Simulation summary

[PBEsol] YIn2AlN4 (I-4), on the lattice of ScIn2AlN4: calculated minimum vertical band gap = 1.810 eV